| crystal | symmetry | case | functional | remark | result |
|---|---|---|---|---|---|
| Eu3SnTe5Zn | R3m, rhombohedral | at p = 1 GPa | DFT (PBEsol) | doubtful | density of states within about 0.2 eV of the Fermi energy 1.248 states/eV per atom |
| RuTaW6 | P4/mmm, tetragonal | - | SevenNet-0 (machine-learned potential) | - | ΔH_f -0.1 eV per atom |